Simulation summary

WMo (Imma) (started as C2/m) was studied in revPBE (remark: doubtful: it includes the strain energy of another functional's geometry), where its E − E(Imma) equals 0.54 meV per atom. barium tin oxide (Imma) (Pnma starting geometry) was studied in PBE (remark: doubtful: it includes the strain energy of another functional's geometry), where its E − E(Imma) equals -0.03 meV per atom.